{"compound": "VAsF", "space_group": "P3m1, #156", "method": "PBE+D2", "calculated band gap E_g [eV]": 0.00}
{"compound": "Ag2BiNbO6", "space_group": "R-3", "system": "at 2 GPa", "method": "PBEsol", "remark": "doubtful: the gap is so narrow that the bands may be crossed or inverted", "calculated direct gap E_g,dir [eV]": 0.269}
{"compound": "CuIn2", "space_group": "I4/mmm, #139", "method": "PBE+D3(BJ)", "formation energy from the elements [eV/atom]": 0.11}
{"compound": "TiZr2O6", "space_group": "Immm, #71", "method": "LDA", "remark": "doubtful", "directional harmonic mean hole mass ⟨1/m_h*⟩⁻¹ [m_e]": 0.670}
{"compound": "ScAl2BAs4", "space_group": "P3m1, #156", "method": "PET-MAD-S 1.6 (machine-learned potential)", "formation energy from the elements [eV/atom]": -0.37}
{"compound": "LiTiPt2", "space_group": "Fm-3m", "method": "PBEsol", "mean atomic volume [A^3/atom]": 14.1}
{"compound": "MoRe", "space_group": "Cmm2, #35", "method": "PBE", "lattice parameter a [Å]": 3.134, "lattice constant b [Å]": 4.424, "c [Å]": 13.31, "theoretical density [g/cm³]": 15.24, "average distance from each atom to its closest neighbor [Å]": 2.708, "shortest Mo nearest-neighbor distance [Å]": 2.711}
{"compound": "ordered Ga0.5In0.5P0.5Sb0.5", "space_group": "R3m, #160", "system": "-1.6% uniaxial strain along [0001]", "method": "PET-MAD-S 1.6 (machine-learned potential)", "remark": "without LO-TO splitting", "highest phonon wavenumber at q = 0 (without LO–TO splitting) [1/cm]": 339}
{"compound": "ordered Mg0.6Zn0.4Se", "space_group": "C2/m, #12", "method": "MACE-MPA-0 (machine-learned potential)", "K_0 [GPa]": 65}
{"compound": "Cs3MgBr5", "space_group": "I4/mcm, #140", "method": "HSE06", "calculated band gap E_g [eV]": 5.09}
{"compound": "BaGaBO3Cl2", "space_group": "P63/m, #176", "method": "PBEsol", "electron band mass [m_e]": 0.49}
{"compound": "HfGe2Si3N8", "space_group": "Pm, #6", "system": "+1.6% biaxial strain in the (100) plane", "method": "PBEsol", "electron band mass [m_e]": 0.41}
{"compound": "L10 PtZn", "system": "-2% biaxial strain in the (001) plane", "method": "LDA", "calculated band gap E_g [eV]": 0.00}
{"compound": "In2AlAs2Sb", "space_group": "Imm2, #44", "system": "-2.4% biaxial strain in the (010) plane", "method": "PBE", "E_strain [meV/atom]": 10.86, "direction-averaged in-plane stress σ_ip (positive for tension) [GPa]": -2.461}
{"compound": "calcite-type iron(II) carbonate", "method": "r2SCAN", "density of states N(E) averaged over approximately E_F ± 0.2 eV [states/eV per atom]": 0.823, "spin polarization near E_F [%]": -100, "highest spin moment of any atom [μB]": 3.677, "experiment": "ordered moment 5 μB (calcite type, for Fe, neutron diffraction)"}
{"compound": "HfW5CN5", "space_group": "P3m1, #156", "method": "MACE-MPA-0 (machine-learned potential)", "isotropic shear modulus μ (Hill approximation) [GPa]": 170.6, "VRH-averaged elastic modulus E [GPa]": 448.8, "C11 [GPa]": 597.9, "C12 [GPa]": 309.8, "C13 [GPa]": 265.5, "C33 [GPa]": 778.8}